Calculated properties

RuP (Pnma)
functional: r²SCAN
root-mean-square Fermi velocity: 3.33 10⁵ m/s
plasma frequency along a: 1.98 eV
plasma frequency along b: 1.58 eV
plasma frequency along c: 2.39 eV

Sc$_2$BiTe (P6$_3$/mmc)
functional: r²SCAN
root-mean-square Fermi velocity: 3.87 10⁵ m/s
plasma frequency along a: 3.23 eV
plasma frequency along b: 3.23 eV
plasma frequency along c: 2.72 eV